Computed values

r2SCAN+rVV10 predicts that C13H14N2O3S (space group P-1) has an average Bader volume per C atom of 9.3 Å3, an average Bader volume per H atom of 5.7 Å3, an average Bader volume per O atom of 16.4 Å3, an average Bader volume per N atom of 13.2 Å3 and an average Bader volume per S atom of 30.4 Å3.

r2SCAN+rVV10 gives C34H32Cl4CuN6O2 (space group P-1) an average Bader volume per N atom of 11.2 Å3, an average Bader volume per H atom of 6.3 Å3, an average Bader volume per Cu atom of 12.2 Å3, an average Bader volume per C atom of 10.4 Å3, an average Bader volume per O atom of 12.8 Å3 and an average Bader volume per Cl atom of 32.1 Å3.

DFT (r2SCAN) gives AuBa2Ge (space group P2_1/m) an average Bader volume per Ba atom of 31.2 Å3, an average Bader volume per Au atom of 36.5 Å3 and an average Bader volume per Ge atom of 36.3 Å3.

r2SCAN+rVV10 predicts that AlIrBa2 (space group R3m) has an average Bader volume per Ba atom of 46.0 Å3, an average Bader volume per Ir atom of 39.9 Å3 and an average Bader volume per Al atom of 12.9 Å3.